DFT results

We ran LDA on r2SCAN+rVV10 geometries on a shorted parallel-plate capacitor made of (0001)-oriented WZ AlN and (101)-oriented, oxygen-terminated IrO2 electrodes (8 cation planes thick, rutile IrO2 strained to fit the film, single domain, polarized from bottom to top, with one N moved from the film's outermost layer into the electrode at the top interface, one per 50 Å², neutral cell) (remark: not checked against measurements; an electrode reconstructed; the vacancy moved or changed its form; the defect is spread over several sites) and found that its energy cost of moving the N atom from the film into the electrode is -0.57 eV.
We ran LDA on r2SCAN+rVV10 geometries on a shorted capacitor of wurtzite AlN (0001) between IrAl(110) electrodes (8 cation planes thick, CsCl-type IrAl strained to fit the film, abrupt single-domain model, polarized from bottom to top, with one N moved from the film's outermost layer into the electrode at the bottom interface, one per 83 Å², neutral cell) (remark: not checked against measurements; the electrode is strained by up to 5.8%; an electrode reconstructed) and found that its energy cost of moving the N atom from the film into the electrode is 3.05 eV.
We ran r2SCAN+rVV10 on the Al(111)/wz-AlN(0001)/Al(111) heterostructure under short-circuit conditions (8 cation planes thick, fcc Al strained to fit the film, abrupt single-domain model, polarized from bottom to top, with one N moved from the film's outermost layer into the electrode at the top interface, one per 58 Å², neutral cell) (remark: not checked against measurements; an electrode reconstructed) and found that its energy cost of moving the N atom from the film into the electrode is 3.88 eV, its Bader electron transfer from the defect to the bottom electrode atoms is 0.15, its electron donation from the defect to the top electrode (TE) atoms by Bader partitioning is -2.91, its Bader charge of the moved N is -2.44 e and its depth of the moved N past the electrode's first metal plane is 1.63 Å.